Simulation summary

DFT (PBEsol) predicts that ReAlSn [P4/nmm] has an E$_{form}$ of 0.00 eV atom⁻¹.
r2SCAN+SOC gives CaCu3 [R-3m] an E$_{form}$ of -0.08 eV atom⁻¹.